Computed values

- rock-salt niobium(IV) carbide, +0.8% biaxial strain in the (001) plane: SevenNet-0 (machine-learned potential) elastic strain energy 2.825 meV per atom, average in-plane stress (σ$_{xx}$ + σ$_{yy}$)/2 (tensile > 0) 4.903 GPa
- Au$_{2}$In$_{3}$Sb [R3m], -2.25% biaxial strain in the (0001) plane: DFT-PBEsol cell volume per atom 23.6 Å³ per atom
- Zr$_{4}$LiAlC$_{2}$ [P-6m2]: DFT-PBE N(E) within ~0.2 eV of E$_{F}$ 0.618 states/eV per atom
- NbHf2MoC4 [Cmm2]: DFT-PBEsol cell volume per atom 11.7 Å³ per atom
- monoclinic silver(I) carbonate, +4.5% biaxial strain in the (100) plane: DFT-r2SCAN minimum optical phonon frequency ω$_{min}$ at the Γ point (imaginary modes negative) 22.55 cm-1
- C$_{3}$Ge$_{3}$Si$_{4}$ [Imm2]: DFT-PBE N(E) within ~0.2 eV of E$_{F}$ 0.196 states/eV per atom
- ordered PbS$_{0.2}$Se$_{0.4}$Te$_{0.4}$ [R3m], +1.2% biaxial strain in the (0001) plane: DFT-HSE06 calculated band gap 0.80 eV
- CaTaPd$_{4}$P$_{4}$ [C2/m]: DFT-r2SCAN average distance from the Ta site to its 8 nearest neighbors 2.681 Å